Computed values

Within the free ion's multiplets, GdLuFe4 [R-3m] is found to have an effective paramagnetic moment μ_eff of the isolated f-electron ion at 300 K of 7.9 μ_B. Within DFT-r2SCAN, ordered Rb0.5Na0.5N3 [C2/c] is found to have an average volume per atom of 17.8 Å3/atom.